Computed values

TlCoCrF6 (Cm)
functional: r2SCAN+U
electron effective mass m*: 2.30 m_0

Na2U2SiO8F2 (I41/amd)
functional: r2SCAN
electron effective mass m*: 36.00 m_0

FeV2O6 (C2/m)
functional: r2SCAN+U
electron effective mass m*: 5.70 m_0

ScBiNa2O4 (No. 10)
functional: r2SCAN
electron effective mass m*: 1.70 m_0

Fe22Ca2O33 (No. 1)
functional: r2SCAN+U
electron effective mass m*: 3.10 m_0

C17H15ClO (No. 2)
functional: r2SCAN+rVV10
electron effective mass m*: 5.90 m_0

EuCaI4 (No. 10)
functional: r2SCAN+rVV10
electron effective mass m*: 0.62 m_0

Mo2CuSbO8 (No. 15)
functional: r2SCAN
electron effective mass m*: 2.20 m_0

TbSeBr (No. 59)
functional: r2SCAN+rVV10
electron effective mass m*: 0.82 m_0

In3O4F (No. 9)
functional: r2SCAN
electron effective mass m*: 0.24 m_0

PtTlRbF6 (No. 149)
functional: r2SCAN
electron effective mass m*: 4.70 m_0

GaAgSrF6 (No. 163)
functional: r2SCAN
electron effective mass m*: 0.55 m_0

In3O3N (No. 166)
functional: r2SCAN
electron effective mass m*: 0.16 m_0

C4H7Cl3O (P21/c)
functional: r2SCAN+rVV10
electron effective mass m*: 1.70 m_0

Ga2BaGeO6 (No. 15)
functional: r2SCAN
electron effective mass m*: 0.39 m_0

ReTeSCl4 (No. 82)
functional: r2SCAN+rVV10
electron effective mass m*: 14.00 m_0